First-principles data

crystal, case, method, remark, result
gas-phase abstraction reaction of H atoms with GeCl2 to give GeCl and HCl, -, ωB97X-D3(BJ), -, "entropy of activation at 298 K and 1 bar (doublet pathway, from separated reactants) -89.3 J/(mol K); vibrational zero-point component of Δ‡H on the doublet PES referenced to the separated reactants 9.7 kJ/mol"
"MoO2Cl2 + SiF2 → MoO2(SiClF2)Cl (insertion, gas phase)", -, ωB97X-D3(BJ), -, "entropy of activation at 298 K with respect to the free reactants (singlet channel, 1 bar standard state) -161.8 J/(mol K); zero-point energy correction to the activation enthalpy from separated reactants (singlet pathway) 2.9 kJ/mol"
homogeneous gas reaction in which Mo(C6H6)(CO)2 oxidatively adds NH3 to afford MoH(C6H6)(NH2)(CO)2, -, ωB97X-D3(BJ), -, "entropy of activation at 298 K with respect to the free reactants (singlet channel, 1 bar standard state) -145.8 J/(mol K); zero-point energy correction to the activation enthalpy from separated reactants (singlet pathway) -4.6 kJ/mol"
the gas-phase reaction MoOCl4 + Si(OH)(CH3)(OSiH3)2 → MoO(OSi(CH3)(OSiH3)2)Cl3 + HCl, second reactant: a molecular model of a silanol beside a methyl; surface modeled: a low-k organosilicate, ωB97X-D3(BJ), -, "entropy of activation at 298 K with respect to the free reactants (singlet channel, 1 bar standard state) -212.0 J/(mol K); zero-point energy correction to the activation enthalpy from separated reactants (singlet pathway) -6.7 kJ/mol"
gas-phase reaction HN(CH3)2 + SiH(NH2)3 → H2 + Si(NH2)3(N(CH3)2), second reactant: a molecular model of a hydride on nitride; surface modeled: silicon nitride, ωB97X-D3(BJ), -, "entropy of activation at 298 K with respect to the free reactants (singlet channel, 1 bar standard state) -188.0 J/(mol K); zero-point energy correction to the activation enthalpy from separated reactants (singlet pathway) -6.9 kJ/mol"
gas-phase reaction HF + SiCl(OSiH3)3 → HCl + SiF(OSiH3)3, second reactant: a molecular model of a chloride; surface modeled: silica, ωB97X-D3(BJ), -, "entropy of activation at 298 K with respect to the free reactants (singlet channel, 1 bar standard state) -175.9 J/(mol K); zero-point energy correction to the activation enthalpy from separated reactants (singlet pathway) 5.7 kJ/mol"
gas-phase addition of HI to MoOCl4 to form Mo(OH)Cl4I, -, ωB97X-D3(BJ), -, "entropy of activation at 298 K with respect to the free reactants (singlet channel, 1 bar standard state) -143.8 J/(mol K); zero-point energy correction to the activation enthalpy from separated reactants (singlet pathway) -0.9 kJ/mol"
the gas-phase silylation SiH2Cl2 + SiHCl3 → SiH2ClSiCl3 + HCl, -, ωB97X-D3(BJ), -, "entropy of activation at 298 K with respect to the free reactants (singlet channel, 1 bar standard state) -160.1 J/(mol K); zero-point energy correction to the activation enthalpy from separated reactants (singlet pathway) -5.6 kJ/mol"
the gas-phase oxidative addition IrCl(CO)3 + NH3 → IrH(NH2)Cl(CO)3, -, ωB97X-D3(BJ), -, "entropy of activation at 298 K with respect to the free reactants (singlet channel, 1 bar standard state) -144.9 J/(mol K); zero-point energy correction to the activation enthalpy from separated reactants (singlet pathway) -3.9 kJ/mol"
gas-phase conversion of SiH3N(CH3)2 to SiH3NHNH2 via protonolysis by N2H4 with release of HN(CH3)2, -, ωB97X-D3(BJ), -, "entropy of activation at 298 K with respect to the free reactants (singlet channel, 1 bar standard state) -178.7 J/(mol K); zero-point energy correction to the activation enthalpy from separated reactants (singlet pathway) -2.6 kJ/mol"
the gas-phase abstraction ZrF4 + H → ZrF3 + HF, -, ωB97X-D3(BJ), -, "entropy of activation at 298 K and 1 bar (doublet pathway, from separated reactants) -77.4 J/(mol K); vibrational zero-point component of Δ‡H on the doublet PES referenced to the separated reactants 9.2 kJ/mol"
gas-phase abstraction TiCpCl3 + SiH3 → TiCpCl2 + SiH3Cl, -, ωB97X-D3(BJ), -, "entropy of activation at 298 K and 1 bar (doublet pathway, from separated reactants) -156.6 J/(mol K); vibrational zero-point component of Δ‡H on the doublet PES referenced to the separated reactants 3.4 kJ/mol"
gas-phase reaction Hf(N(CH3)2)4 + cyclo[NHSiH2NHSiH2] → Hf(cyclo[NSiH2NHSiH2])(N(CH3)2)3 + HN(CH3)2, second reactant: a molecular model of a silazane ring of two Si; surface modeled: silicon nitride, ωB97X-D3(BJ), a structure keeps a stray imaginary mode, "entropy of activation at 298 K with respect to the free reactants (singlet channel, 1 bar standard state) -196.0 J/(mol K); zero-point energy correction to the activation enthalpy from separated reactants (singlet pathway) 0.1 kJ/mol"
gas-phase formation of SiH(CH3)3 and SiH3SiH2Cl from SiCl(CH3)3 and Si2H6 via ligand exchange, -, ωB97X-D3(BJ), -, "entropy of activation at 298 K with respect to the free reactants (singlet channel, 1 bar standard state) -155.1 J/(mol K); zero-point energy correction to the activation enthalpy from separated reactants (singlet pathway) 6.7 kJ/mol"
the gas-phase reaction Si(CH3)2(N(CH3)2)2 + cyclo[OSiH2OSiH2OSiH2] → Si(CH3)2(N(CH3)2)(OSiH2OSiH2OSiH2N(CH3)2), second reactant: a molecular model of a siloxane ring of three Si; surface modeled: silica, ωB97X-D3(BJ), -, "entropy of activation at 298 K with respect to the free reactants (singlet channel, 1 bar standard state) -245.6 J/(mol K); zero-point energy correction to the activation enthalpy from separated reactants (singlet pathway) 17.1 kJ/mol"
homogeneous gas reaction in which RhCl(PF3)2 oxidatively adds NH3 to afford RhH(NH2)Cl(PF3)2, -, ωB97X-D3(BJ), -, "entropy of activation at 298 K with respect to the free reactants (singlet channel, 1 bar standard state) -157.6 J/(mol K); zero-point energy correction to the activation enthalpy from separated reactants (singlet pathway) -2.7 kJ/mol"